When a F–N defect pair (F_O–N_O) in anatase TiO2 (charge +1, spin 1/2, about Cs symmetry, nucleus: Ti with 4 O at 1.85 to 1.93 Å, 1 N at 2.00 Å and 1 F at 2.26 Å, 2.0 Å from the atom with the most spin) is calculated with r²SCAN on HSE06 geometries (remark: this charge is never the stable one), the quadrupole coupling constant eQV_zz/h for titanium-47 is 37.7 MHz and the local spin population from Voronoi analysis is -0.024 electrons. We ran DD-PBE0 on HSE06 geometries on a N–Ti defect pair (N_O–Ti_Mg) in rock-salt MgO (charge +2, spin 1/2, about C2v symmetry, nucleus: Ti with 5 O at 1.98 to 2.01 Å and 1 N at 2.00 Å, part of the defect, 2.0 Å from the atom with the most spin) (remark: not checked against measurements) and found that its quadrupole coupling constant eQV_zz/h for titanium-47 is -12.2 MHz.